Q: What does ωB97X-D3(BJ) give for gas-phase ligand exchange between RhCl3 and In(CH3)3 to form Rh(CH3)Cl2 and In(CH3)2Cl (remark: a ground state's spin is unsure)?
A: The first reactant's reacting Rh–Cl bond length is 2.16 angstrom, the MBO(Rh–Cl) for the reacting bond in the first reactant is 1.09 and the Hirshfeld stockholder charge of the first reactant's rhodium atom is 0.47 e.

Q: What does ωB97X-D3(BJ) give for the transition state of the gas-phase protolysis Ti(N(CH3)2)3Cp + HI → Ti(N(CH3)2)3I + CpH (singlet PES)?
A: The imag. freq. (abs. value) is 52 cm⁻¹ and the Σq_Hirshfeld (atoms of reactant 1) is 0.61 e.

Task: estimate the DFT-r2SCAN result for Sc on Al's site in NiAl (space group Pm-3m) (remark: not checked against measurements).
Answer: solution energy of Sc relative to bulk Sc and bulk Al 0.64 eV

Task: estimate the HSE06+D3(BJ) result for a W vacancy near the interface of amorphous Al$_2$O$_3$ on monolayer WSe$_2$ (3.2 Å into the monolayer WSe2 from interface 2, at a site bonded to 6 Se, Fermi level at the VBM of monolayer WSe2, against bcc W) (remark: one site in one model; the carrier is trapped on other atoms nearby; a hybrid's energy for a metal is a doubtful reference; not checked against measurements).
Answer: E^f (q = -1) 6.56 eV and E^f (q = -2) 7.60 eV